Calculated properties

VPd₄Ni₃Ge₄ (No. 115), Li_Ni defect (site 3 of 3), substitution level 1/12 / r2SCAN / DOS within ~0.4 eV of EF 0.432 states/eV per atom / spin polarization around the Fermi energy -12.70 % / net magnetic moment of the simulation cell (spin only) 9.728 Bohr magnetons / highest spin moment of any atom 1.852 Bohr magnetons
Cu₃PS₄ (No. 215), S_Cu× defect, periodic cell with 32 atoms / BEEF-vdW / DOS within ~0.4 eV of EF 0.304 states/eV per atom
Ti6Ta2Mo (P-3), neutral Ta vacancy, 27-atom cell / HSE06 / DOS within ~0.4 eV of EF 0.750 states/eV per atom
AuCr₄GaS₈ (No. 216), Co_Au defect, substitution level 1/4 / HSE06 (remark: not the ground state) / DOS within ~0.4 eV of EF 0.082 states/eV per atom / net magnetic moment of the simulation cell (spin only) 50.01 Bohr magnetons / highest spin moment of any atom 2.906 Bohr magnetons
Cr3Si-type Nb₃Si / HISS / DOS within ~0.4 eV of EF 0.845 states/eV per atom
Sc₄AsTe₃ (No. 139) / LDA / DOS within ~0.4 eV of EF 0.626 states/eV per atom
CaCo₄P₂ (No. 136), Y_Ca defect, substitution level 1/4 / r2SCAN+SOC / DOS within ~0.4 eV of EF 0.868 states/eV per atom
BaPtZn₄ (No. 51), Vac_Ba× defect, periodic cell with 24 atoms / optPBE-vdW / DOS within ~0.4 eV of EF 0.469 states/eV per atom
Ba₂CaRuFe₂O₉ (No. 164) / r2SCAN+SOC / DOS within ~0.4 eV of EF 0.190 states/eV per atom / highest spin moment of any atom 3.678 Bohr magnetons / largest orbital moment magnitude on any atom 0.018 Bohr magnetons
CrSnO2 (R-3m), N substituting for O, 1 in 14 / r2SCAN+rVV10 / DOS within ~0.4 eV of EF 0.113 states/eV per atom / spin polarization around the Fermi energy 16.56 % / highest spin moment of any atom 2.617 Bohr magnetons
BaIr2BP (I4mm), Ga substituting for B, 1 in 5 / r2SCAN / DOS within ~0.4 eV of EF 0.257 states/eV per atom
Hf4NbMoN6 (Amm2) / HISS+SOC / DOS within ~0.4 eV of EF 0.186 states/eV per atom
BaAu₃Ge (No. 12), Ni_Au defect (4-fold site), substitution level 1/18 / r2SCAN+rVV10 / DOS within ~0.4 eV of EF 0.371 states/eV per atom
Ta₃B₄ (No. 71) / rev-vdW-DF2 / DOS within ~0.4 eV of EF 0.274 states/eV per atom
Fe₂CoPt₃Ni₂ (No. 47), Vac_Pt× defect (next to 4 Fe, 4 Ni and 4 Pt), periodic cell with 32 atoms / PBEsol / DOS within ~0.4 eV of EF 0.834 states/eV per atom / spin polarization around the Fermi energy -37.39 % / net magnetic moment of the simulation cell (spin only) 40.55 Bohr magnetons / highest spin moment of any atom 3.069 Bohr magnetons
BaIrF₆ (No. 166), La_Ba defect, substitution level 1/8 / PBEsol / DOS within ~0.4 eV of EF 0.664 states/eV per atom / spin polarization around the Fermi energy -51.89 % / net magnetic moment of the simulation cell (spin only) 7 Bohr magnetons / highest spin moment of any atom 0.506 Bohr magnetons
NbFePd₁₄ (No. 123), Fe_Pd× defect (site 4 of 5), periodic cell with 32 atoms / PBEsol / DOS within ~0.4 eV of EF 0.984 states/eV per atom / spin polarization around the Fermi energy -12.59 % / net magnetic moment of the simulation cell (spin only) 11.74 Bohr magnetons / highest spin moment of any atom 3.252 Bohr magnetons
Rh₅Sn₇ (No. 107), Sn_Rh× defect (10-fold site), periodic cell with 36 atoms / LDA / DOS within ~0.4 eV of EF 0.364 states/eV per atom
Pd₇SnSb₂ (No. 69), Ge_Sb defect, substitution level 1/6 / PBEsol / DOS within ~0.4 eV of EF 0.326 states/eV per atom
HfCu₄Al (No. 216), Hf_Cu× defect, periodic cell with 48 atoms / LDA / DOS within ~0.4 eV of EF 0.464 states/eV per atom
Sr₃Ni₄Ge₄ (No. 217), Vac_Sr× defect, periodic cell with 33 atoms / BEEF-vdW / DOS within ~0.4 eV of EF 0.618 states/eV per atom
Ti₇As₂S₂ (No. 44), Vac_Ti× defect (3-fold site), periodic cell with 33 atoms / v2-sregTM / DOS within ~0.4 eV of EF 0.750 states/eV per atom
Zr₄SnS₈ (No. 166), Zrᵢ× defect, periodic cell with 26 atoms / r2SCAN+SOC / DOS within ~0.4 eV of EF 0.461 states/eV per atom
SrNi₂Si₂N (No. 139), Si_Ni× defect, periodic cell with 30 atoms / r2SCAN+rVV10 / DOS within ~0.4 eV of EF 0.328 states/eV per atom